DFT results

When tetrakis(dimethylamido)hafnium adsorbed on a full inhibitor layer of 1,2-ethanedithiol (bound by ethanedithiol → C2H4* + 2 S* + H2; 2.0 per nm²), less one molecule per cell, on bare W(110) slab (surface cell area 1.48 nm²) is calculated with r2SCAN+rVV10, the shortest hafnium–sulfur distance, from the molecule to an inhibitor is 2.82 Å, the vertical position of the precursor's Hf atom relative to the topmost non-hydrogen atom of the unperturbed layer, positive above is 2.6 Å and the net molecular charge in the adsorbed state (Bader partitioning) is 0.16 e.